Simulation summary

Q: What does r2SCAN give for Ga substituting for Pb (site 5 of 5) in Pb5Sn2Se2Te5 in Cm (1 in 15)?
A: The substitution energy E_sub is 1.02 eV.

Q: What does M08-HX give for a F-on-N substitution (FN) (4-fold site) in hexagonal BMg3N3 (on 1 of 18 sublattice sites)?
A: The calculated largest spacing between adjacent energy levels near the Fermi level is 4.868 eV and the calculated electronic gap between occupied and empty levels is 4.868 eV.